Computed values

Sr2NbO4 (space group #139), +2% uniaxial strain along [110], other dimensions held by PBEsol+DMFT → largest lasting moment of a d shell in the paramagnet 0.385 μB, largest instantaneous moment of a d shell 1.494 μB, mass enhancement of the quasiparticles 1.400
Y3NO3 (space group R-3m) by HISS → calculated smallest direct gap 3.892 eV